{"compound": "MgZn4Se5", "space_group": "I-4m2", "system": "-1.5% biaxial strain in the (001) plane", "method": "DFT-r2SCAN", "volume [Å³/atom]": 23}
{"compound": "KSbS₂", "space_group": "P-3m1", "method": "DFT-r2SCAN", "volume [Å³/atom]": 26}
{"compound": "MgAgAs-type TiPtGe", "method": "PET-OMat-S+D3(BJ) (machine-learned potential)", "volume [Å³/atom]": 17}
{"compound": "CaLaN4", "space_group": "C2", "method": "DFT-r2SCAN", "volume [Å³/atom]": 14}
{"compound": "ordered Rb₀.₅K₀.₅CdSb", "space_group": "P-3m1", "method": "PET-OMAD-S (machine-learned potential)", "volume [Å³/atom]": 35}
{"compound": "Li3NbTe4", "space_group": "P-43m", "method": "PET-MAD-S 1.6 (machine-learned potential)", "volume [Å³/atom]": 36}
{"compound": "In3Ga5P2As6", "space_group": "R3m", "method": "DFT (LDA)", "volume [Å³/atom]": 24}
{"compound": "cesium sodium rhodium fluoride Cs₂NaRhF₆", "space_group": "Fm-3m", "method": "DFT-r2SCAN", "volume [Å³/atom]": 17}
{"compound": "ScAg₃As₂O₈", "space_group": "C2/m", "method": "DFT-r2SCAN", "volume [Å³/atom]": 13}
{"compound": "AlB3NAs3", "space_group": "Pm", "method": "PET-OMat-S (machine-learned potential)", "volume [Å³/atom]": 14}
{"compound": "IrPTe", "space_group": "Pmn2₁", "method": "r2SCAN-L", "volume [Å³/atom]": 20}
{"compound": "MoZn2Ga", "space_group": "P4/mmm", "method": "BLYP", "volume [Å³/atom]": 15}